At the DFT (PBEsol) level, SnGeTe₂ (space group Cm) (+0.75% (001) biaxial strain) shows a longest distance from Te to its first shell of neighbours of 3.248 Å. At the PBE+D3(BJ) level, AuTeI (space group P2₁/c) (-3% (010) biaxial strain) shows a longest distance from Te to its first shell of neighbours of 2.697 Å and a strain normal to the (010) plane of 3.580 %. At the DFT (PBE) level, Ag₂InGaTe₄ (space group Ama2) (-1% (001) biaxial strain) shows a longest distance from Te to its first shell of neighbours of 3.000 Å and a strain normal to the (001) plane of 1.346 %. According to rev-vdW-DF2, WMo3Te8 (space group Pmm2) (-1% biaxial strain in the (010) plane) has a longest distance from Te to its first shell of neighbours of 2.732 Å and a strain normal to the (010) plane of 0.514 %. According to PBE+D3(BJ), Te₂As₂S (space group C2/m) (-1.2% (100) biaxial strain) has a longest distance from Te to its first shell of neighbours of 2.995 Å and a strain normal to the (100) plane of 0.742 %. At the DFT (PBEsol) level, Mg₂Cd₂SeTe₃ (space group Fmm2) (+0.8% (001) biaxial strain) shows a longest distance from Te to its first shell of neighbours of 2.822 Å and a strain normal to the (001) plane of -1.151 %. At the DFT (LDA) level, Cd₆Se₅Te (space group Cm) (-0.8% (100) biaxial strain) shows a longest distance from Te to its first shell of neighbours of 2.757 Å and a strain normal to the (100) plane of 0.917 %. At the PBE+D3(BJ) level, SbVTe4 (space group Pmn21) (-1% biaxial strain in the (001) plane) shows a longest distance from Te to its first shell of neighbours of 3.301 Å. According to PBE+D3(BJ), InAlSe2Te (space group Cm) (+0.75% uniaxial strain along [100]) has a longest distance from Te to its first shell of neighbours of 3.281 Å and a mean transverse strain of -0.179 %. According to r2SCAN+rVV10, In₄S₃Te₃ (space group C2/m) (-1% (100) biaxial strain) has a longest distance from Te to its first shell of neighbours of 3.084 Å and a strain normal to the (100) plane of 1.078 %. According to DFT (PBE), Cd₂Sn₂S₃Te (space group Pmmm) (pressure: 2 GPa) has a longest distance from Te to its first shell of neighbours of 2.983 Å and a change in volume of -3.335 %. According to DFT (PBE), CdHg3STe3 (space group Pmm2) (+2.25% uniaxial strain along [100]) has a longest distance from Te to its first shell of neighbours of 2.903 Å and a mean transverse strain of -0.764 %.